Computed values

Q: What does r²SCAN give for neutral Vac_Ag in AgSn₂GeAs₄ (I-42m) (32-atom host supercell)?
A: The density of states within about 0.4 eV of the Fermi level is 0.313 states/eV per atom.

Q: What does HSE06 give for ZrW₄O₁₂ (zirconium tungsten oxide) (I4/mmm)?
A: The density of states within about 0.4 eV of the Fermi level is 0.173 states/eV per atom.

Task: estimate the r²SCAN result for Ti6Ni7Al16 (Fm-3m).
Answer: density of states within about 0.4 eV of the Fermi level 0.381 states/eV per atom

Task: estimate the r²SCAN result for BaNbNiAs2 (I-4m2).
Answer: density of states within about 0.4 eV of the Fermi level 0.663 states/eV per atom